DFT results

According to DFT (r2SCAN), an O atom (bonded to 2 Ga and 1 Zn; 3.81 Å from the defect) at interstitial H (charge +1; as a hydroxyl; nearest metals Ga at 2.4 Å, Ga at 2.5 Å, Zn at 2.9 Å, Zn at 3.1 Å and Ga at 3.2 Å) in amorphous InGaZnO4 of low density (5.24 g/cm³) (remark: such values missed their lab check; a learned potential made the glass) has a quadrupole coupling C_Q of ¹⁷O of 5.46 MHz and a field-gradient asymmetry η of 0.47.